First-principles data

Formula  Symmetry  System  Method  Mass that it can give off as H2 [%]
Li5(B2H7)2(BH4)3  P21/c  species: H2, start: crystal  DFT (r2SCAN)  19.19
K2GeH6  Fm-3m  -  DFT (r2SCAN)  3.86